DFT results

(Zn, Ti)-codoped w-AlN with Zn on 16.7% and Ti on 16.7% of cation sites, (0001) film, +1% epitaxial strain, one Al32Zn8Ti8N48 SQS supercell, single-domain state by LDA (remark: the same calculation in r2SCAN+rVV10 missed its lab check) → d33,f (clamped film, out-of-plane) 8.47 pm/V
non-crystalline In2O3, In atom (bonded to 5 O at 2.10 to 2.20 Å), quenched structure 2, no defects by r2SCAN (remark: such values missed their lab check, which had only other elements; a learned potential made the glass; the sign means little, as η is near 1) → ¹¹⁵In quadrupolar coupling constant C_Q 195 MHz, asymmetry parameter of the nuclear quadrupole interaction 0.91
clean 2×1-reconstructed Ge(001) surface, band of the rock of SiH2 bonded to Ge and Si (mixed with the rock of SiH3 bonded to Si; one mode per cell) at the reacting site after the step Si2H6(g) → Si2H5* + H* (at neighbouring atoms of two dimers in one row (bare Ge and bare Ge)), supercell cross-section 2.6 nm² by r²SCAN+rVV10 (remark: the product may have lower forms) → relative contribution of the named vibration to the band 63 %
gaseous Sb(CF3)2, name: bis(trifluoromethyl)antimony by ωB97X-D3(BJ) → ZPVE 0.739 eV
thermal ALD of Ir on Ir(211) using CpIr(C2H4)2 and NH3, doses: 10 Pa for 2 s then 100 Pa for 10 s, with 5 s purges by a mean-field microkinetic model on RPBE//rev-vdW-DF2 (worse than guessing on published processes) (remark: this model missed its lab check; every site acts as a step edge in the model; the precursor already loosens a ligand as it lands; the model has no sink for the precursor's carbon, so any that stays limits growth; no growth of Ir; that may be false, as this functional puts deposition too far uphill) → net GPC (Ir, 200 °C) 0.054 atoms/nm²
the gas-phase dissociation RhS → Rh + S by PBE0-D3(BJ)//ωB97X-D3(BJ) (remark: not checked against measurements; a ground state's spin is unsure; an atom's spin-orbit lowering may be too small) → energy required to break the bond at T = 0 K 3.55 eV
Si(111) slab with a single H atom adsorbed on every top-layer atom, band of the Si-H stretch of SiH bonded to three Si (one mode per cell) at the reacting site before the step Si-H* + HfCl4 → Si-HfCl3* + HCl, supercell cross-section 1.2 nm² by PBEsol (remark: not checked against measurements) → infrared intensity per cell for polarization perpendicular to the surface 12 km/mol
Zr-doped Pbcn HfO2 (25 cat.% Zr), relaxed lattice parameters and positions (zero stress), one Hf24Zr8O64 SQS, no configurational averaging by PBEsol (remark: not checked against measurements) → total energy relative to the ferroelectric orthorhombic phase (Pca21) 74.3 meV per formula unit
one Cu atom on free-standing pristine monolayer 1H-WSe2, at 4% biaxial tension by RPBE on r²SCAN+rVV10 geometries (remark: not checked against measurements) → penetration barrier through the sheet from the landing site 1.23 eV
amorphous Si3N4 with 4.3 NH2 and 4.3 NH per 100 Å² of surface, reaction Ru(dmbd)(CO)3 → RuC9H10O3(NH2)* (in which the surface's Si-N bond parts, with what it took from the surface in brackets; Ru(dmbd)(CO)3 = tricarbonyl(2,3-dimethylbutadiene)ruthenium), simulation cell cross-section 1.16 nm² by optB88-vdW//r²SCAN+rVV10 (remark: r2SCAN+rVV10 missed its lab check on barriers; its edge-sharing tetrahedra may be unusually reactive; one patch of a glass that a learned potential made; the slab has a lower form) → ETS − EIS, with the adsorbed state as initial state (IS) 1.77 eV, energy of the transition state with respect to the separated reactants 0.85 eV
TiAlN2 in I4_1/amd, Ru diffusing interstitially, ordered alloy by r2SCAN → Bader charge on Ru at the saddle point -0.31 e, μ(Ru) at the transition state 0.01 μ_B, relaxation volume ΔV_rel at the transition state 27.0 Å^3, nearest ruthenium-nitrogen distance at the transition state 1.91 Å, nearest ruthenium-titanium distance at the transition state 1.98 Å, nearest ruthenium-aluminum distance at the transition state 2.17 Å
encounter complex in the gas-phase silyl-transfer reaction between AlCl3 and SiHCl3 yielding Al(SiCl3)Cl2 and HCl, singlet state by ωB97X-D3(BJ) → relative entropy at 298 K and 1 bar (vs. separated reactants) -147.9 J/(mol K), internuclear distance R(Al–Cl) of the additional bond between the two reactant fragments 2.45 Å, order of the additional aluminum-chlorine bond between the two reacting species from Mayer analysis 0.43, sum of Hirshfeld atomic charges Σq over the fragment from reactant 1 -0.24 e
H-covered (0001) surface of GaN, reaction GaCl3(g) + H* → GaCl2* + HCl(g) (exchange with a surface group; the molecule's Cl atom bonds to the surface group's H atom, and the rest of the molecule stays on the surface) at a surface Ga atom, fractional H surface coverage 0.75, slab supercell with 1.05 nm² surface area per side by RPBE//r²SCAN+rVV10 (remark: not checked against measurements; a lower path may exist) → surface reaction barrier from the adsorbed reactant, E_act 1.59 eV, ETS − E(separated reactants) 1.07 eV, barrier for the back reaction of the adsorbed products 1.20 eV
La-substituted CaTiO3 perovskite (2 La replacing Ca, 1 Ca vacancy, 8-f.u. cell), lowest arrangement found, stress-free, space group Pmm2, pseudocubic axes a ≤ b ≤ c, single domain at 0 K and fixed strain by r²SCAN+rVV10 with PBEsol's Born charges and ε∞ (remark: this method missed its lab check; the perovskite cell's tilts and polarity may come from its cation order; the cell is polar, so this may be a frozen ferroelectric's response; r2SCAN+rVV10 overestimates undoped CaTiO3's permittivity) → Tr(ε_static)/3 106, a-axis static dielectric constant 158, static εr along b 109, total (ionic + electronic) dielectric constant in the c direction 50.1
low-density amorphous structure of InGaZnO4 at 5.53 grams per cubic centimetre, Zn atom (bonded to 4 O; 3.47 Å from the defect) at an O vacancy holding two H (charge 0; as two H on metals; the missing O was bonded to 1 In and 2 Ga; nearest metals Ga at 1.6 Å, In at 2.2 Å, Ga at 2.5 Å, Zn at 2.9 Å and Ga at 3.6 Å) by LAK on r²SCAN geometries (remark: such values missed their lab check; a learned potential made the glass) → ⁶⁷Zn C_Q -13.7 MHz
removal of NCO from gaseous YCl2(NCO) to leave YCl2 by ωB97M-V//ωB97X-D3(BJ) (remark: not checked against measurements) → energy required to break the bond at T = 0 K 5.33 eV
amorphous Al2O3 with 7.2 OH per nm², reaction [C4H9O3P]H* + HfCl4 → [C4H9O3P]HfCl3* + HCl at a full inhibitor layer of butylphosphonic acid (bound by BuPO3H2 + OH* → PC4H10O3* + H2O; 5.4 per nm²), less one molecule per cell,, 1.11 nm² cell, gas at 10 Pa by transition-state theory on rev-vdW-DF2//r²SCAN+rVV10 (remark: not checked against measurements; a chelated product may be lower; one patch of a glass that a learned potential made; the reference layer relaxed to a lower form; the slab has a lower form; with estimated vibrations) → log10(net TOF / s⁻¹) at 150 °C, without competing reactions 0.6, log10(net TOF / s⁻¹) at 250 °C, without competing reactions 0.3, log10(net TOF / s⁻¹) at 350 °C, without competing reactions 0.2
(NH2 + H)/AlN(10-10) at full coverage (one NH2 atop each surface Al, one H atop each surface N), band of the bend of NH bonded to three Al (the higher in wavenumber of 2 such; 2 modes per cell) at the reacting site before the step N-H* + SiMe3(NMe2) → N-SiMe3* + HNMe2, supercell cross-section 0.9 nm² by rev-vdW-DF2 (remark: not checked against measurements) → infrared intensity per cell for polarization perpendicular to the surface 0.0 km/mol
Si(001)/nitrided SiO2/HfO2 stack, O atom (bonded to 2 Si at 1.65 to 1.71 Å with an angle of 142°; 2.9 Å from the defect's centre; 1.2 Å into the amorphous SiO2 from the Si/SiO2 interface at the channel's upper face) at a Si dangling bond (backed by three Si) (charge 0; spin moment 1 μB; 1.1 Å into the Si from the Si/SiO2 interface at the channel's upper face) in a stack by HSE06 ΔSCF (remark: atoms' shifts narrowly missed their lab check; one small model of the interface; the mean of any spin-split line) → ΔBE of O 1s (reference: mean line inside the a-SiO2 on top of the channel, defect absent) -0.71 eV
amorphous In-Ga-Zn-O (In:Ga:Zn = 1:2:1), O atom (neighbours Ga at 1.89 Å (which has 4 O), Ga at 1.89 Å (4 O), Ga at 1.98 Å (5 O)), quenched structure 3, no defects by LAK ΔSCF on r²SCAN geometries (remark: not checked against measurements; a learned potential made the glass) → XPS chemical shift ΔEb of the O 1s level relative to its mean in the defect-free film 0.47 eV
gas-phase DEA reaction SiH3Br + e⁻ → SiH2Br⁻ + H by B2GP-PLYP-D3(BJ)//ωB97X-D3(BJ) (remark: not checked against measurements) → Eth (thermochemical, 0 K) 1.88 eV
amorphous indium-zinc oxide (1:1 In:Zn), O atom (bonded to 1 In and 3 Zn at 1.98 to 2.16 Å), quenched structure 2, no defects by r²SCAN with semicore states (remark: such values missed their lab check; a learned potential made the glass) → electric quadrupole coupling constant C_Q of the O-17 nucleus 0.89 MHz
amorphous HfO2 with 6.7 OH per nm², reaction [C6H5S]* + HfCl4 → Cl* + [C6H5S]HfCl3 at a full inhibitor layer of benzenethiol (bound by PhSH + OH* → C6H5S* + H2O; 4.2 per nm²), less one molecule per cell,, 1.19 nm² cell by HSE06-D3(BJ)//r²SCAN+rVV10 (remark: not checked against measurements; in the adsorbed product the ligand only bridges to the surface; one patch of a glass that a learned potential made) → final-state energy with products adsorbed, relative to reactants at infinite separation -1.07 eV
interstitial O at the coincidence interface of Si-terminated NiSi2(111) with Ti-terminated TiN(111), most stable interstitial site, one solute atom per 0.88 nm², matched at 7:12 surface cells, rotated by 10.9°, TiN strained by -2.8% and -2.8% by r2SCAN (remark: not checked against measurements; an idealized interface, with no sites tried inside the TiN) → ΔE for moving the solute from an interstitial site in bulk NiSi2 to the segregation site (negative = downhill) -2.01 eV